Computed values

DFT-r2SCAN gives W2V2Ge3Si5 [Pm] a mass per unit volume of 8.384 g/cm^3, a nearest-neighbor distance averaged over all atoms of 2.563 Å, a lattice parameter a of 4.566 Å, a b-axis lattice constant of 4.548 Å, a unit-cell parameter c of 7.895 Å and a β (conventional cell) of 90.25 degrees.
DFT-PBEsol gives cubic Cd$_{3}$MnO$_{4}$ [Pm$\bar{3}$m] (-3% [001] uniaxial strain) a mass per unit volume of 7.615 g/cm^3, a nearest-neighbor distance averaged over all atoms of 2.252 Å, a smallest first-neighbour distance of cadmium of 2.252 Å, a longest Cd–neighbour distance in the first coordination sphere of 2.350 Å and an avg. transverse strain ε$_{T}$ of 1.191 %.
Experiment gives TiC (Fm-3m) a density of 4.91 g/cm³ (293 K) and a = 4.31 Å (fcc, 298 K). DFT-PBEsol predicts that rock-salt TiC [Fm-3m] has a mass per unit volume of 5.026 g/cm^3, a nearest-neighbor distance averaged over all atoms of 2.147 Å, a lattice parameter a of 4.293 Å and an average Ti-site bond length (6 nearest neighbors) of 2.147 Å.
DFT-r2SCAN gives trigonal TaTiN [P31m] a mass per unit volume of 10.54 g/cm^3, a nearest-neighbor distance averaged over all atoms of 2.114 Å, a lattice parameter a of 5.238 Å, a unit-cell parameter c of 4.828 Å and an average Ti-site bond length (3 nearest neighbors) of 2.093 Å.